First-principles data

r2SCAN gives a rhombohedral AsGa(0001) slab in R3̄m (13.3 Å slab) (remark: doubtful) a shortest distance between two atoms of 2.442 Å.